{"compound": "Mg-Ta co-doped wurtzite AlN with 16.7% Mg and 8.33% Ta on the cation sites", "system": "fully relaxed, single Al₃₆Mg₈Ta₄N₄₈ SQS", "method": "r2SCAN+rVV10", "longitudinal sound speed along c at open circuit [km/s]": 8.92}
{"compound": "IrF₃ on Ir(111)", "method": "detailed balance with unit sticking on optB88-vdW//rev-vdW-DF2", "remark": "the same calculation in rev-vdW-DF2 missed its lab check on binding energies", "log10 of the desorption rate constant in s⁻¹ (200 °C)": -25.8, "log10 of the desorption rate constant in s⁻¹ (300 °C)": -18.2, "log10 of the desorption rate constant in s⁻¹ (400 °C)": -12.8}
{"compound": "clean W(110) surface", "system": "tetrakis(ethylmethylamido)hafnium adsorbed on a full inhibitor layer of trimethoxy(propyl)silane (bound by Si(nPr)(OMe)3 → SiC5H13O2* + CH2O* + ½ H2; 2.0 per nm²), cell footprint 1.48 nm²", "method": "r2SCAN+rVV10", "remark": "not checked against measurements", "molecular adsorption energy (negative if bound) [eV]": -1.00}
{"compound": "Zn-Zr co-doped wurtzite GaN with 4.17% Zn and 4.17% Zr on the cation sites", "system": "cell and ions relaxed to zero stress, one Ga₄₄Zn₂Zr₂N₄₈ SQS cell, single ferroelectric domain", "method": "r2SCAN+rVV10", "clamped-ion piezoelectric constant e33 [C/m²]": -0.90, "internal-strain part of the piezoelectric constant e33 [C/m²]": 1.82, "clamped-ion elastic constant C33 [GPa]": 446}
{"compound": "isolated Si atom on TiN(111) capped with a complete layer of O on the lattice sites of the next N layer", "method": "transition-state theory on r2SCAN+rVV10", "remark": "this method missed its lab check on barriers; an idealized termination", "rate per path of hopping in the easiest direction (25 °C) [s⁻¹]": 1.7e+08, "rate per path of hopping in the easiest direction (100 °C) [s⁻¹]": 1.4e+09, "rate per path of hopping in the easiest direction (250 °C) [s⁻¹]": 1.5e+10, "rate per path of hopping in the easiest direction (400 °C) [s⁻¹]": 5.8e+10}
{"compound": "amorphous InGaZnO4", "system": "Ga atom (bonded to 5 O at 1.89 to 2.00 Å), defect-free, quenched sample 1", "method": "r2SCAN with semicore states", "remark": "such values missed their lab check; a learned potential made the glass; the sign means little, as η is near 1", "quadrupole coupling C_Q of ⁷¹Ga [MHz]": 19.3}
{"compound": "interstitial O in amorphous In-Ga-Zn oxide (In:Ga:Zn = 5:1:3)", "system": "charge 0, as a peroxide ion, with O bonded to Ga at 1.87 Å, In at 2.20 Å, and O bonded to Zn at 1.98 Å, Zn at 2.07 Å", "method": "r2SCAN", "remark": "a learned potential made the glass", "O-O bond length [Å]": 1.469, "highest harmonic wavenumber of the defect's atoms, with the host held [cm-1]": 917, "mean Bader charge of that O [e]": -0.72}
{"compound": "4H-carborundum", "system": "vacancy-chlorine pair (VC–ClC), 4H polytype, charge +2, spin 1/2, on the quasi-cubic site of C and the quasi-cubic site of C, about C1 symmetry, nucleus: Si with 3 C at 1.87 to 1.91 Å and 1 Si at 2.62 Å, 3.2 Å from the atom with the most spin", "method": "r2SCAN on HSE06 geometries", "remark": "the isotropic part lacks core polarization", "isotropic ²⁹Si hyperfine coupling a [MHz]": -213, "axial ²⁹Si hyperfine coupling b (A∥ = a + 2b) [MHz]": -23.9}